Computed values

RPBE//rev-vdW-DF2 predicts that the reaction N2H4* → 2 NH2* on Ru(0001) precovered with 3.1 Me-amd per nm² (1.59 nm² cell, Me-amd: N,N'-dimethylacetamidinate) (remark: not checked against measurements) has a reaction energy at infinite separation of the adsorbed species of -2.08 eV.

r2SCAN+rVV10//rev-vdW-DF2 gives the reaction Si3H8* → SiH3SiHSiH3* + H* on Co/Si-terminated CoSi(100) precovered with 8.5 Cl per nm² (1.17 nm² cell) (remark: the same calculation in rev-vdW-DF2 missed its lab check on clean surfaces' barriers; the surface itself rearranges; the layer rearranges into a higher form than its reference, and a lower one may exist; the barrier may be too low, as DFT didn't follow the whole path; the slab's lower magnetic state isn't used) an activation barrier for the back reaction starting from separately adsorbed products of 1.29 eV and an apparent activation energy relative to the gas-phase reactant of 0.88 eV.

r²SCAN gives a Ga atom (bonded to 5 O; to 4 O without the defect; 3.84 Å from the defect) at interstitial H (charge -1; as a hydroxyl; nearest metals Ga at 2.4 Å, In at 2.8 Å, Ga at 2.9 Å, Ga at 3.1 Å and Ga at 3.4 Å) in amorphous In-Ga-O with In:Ga = 1:2 (remark: not checked against measurements; a learned potential made the glass; metals trap two of the electrons, and in HSE06 such forms are almost never as stable as charge +1; without the cell's charged background, about 0.2 eV higher per unit of positive charge; with the core hole its sign may differ) an initial-state gallium 1s core-electron binding energy minus its mean value in the film without defects of 0.34 eV and an initial-state Ga 1s core-level binding energy shift relative to the same atom in the defect-free structure of 0.14 eV.

PBEsol gives the band of the umbrella of CH3 bonded to Al (2 modes per cell) at the reacting site after the step Hf-O-H* + AlMe3 → Hf-O-AlMe2* + CH4 (earlier: HfCl4 binds at O-H and loses Cl as HCl, then H2O replaces the grafted group's Cl with OH, releasing HCl (three times)) on OH-terminated α-cristobalite SiO2(101) with 4.9 single Si-OH groups per nm² (slab model with a cell area of 1.6 nm²) (remark: such values missed their lab check in r2SCAN+rVV10; the product may have lower forms) a harmonic freq. (intensity-weighted avg.) of 1129 cm-1.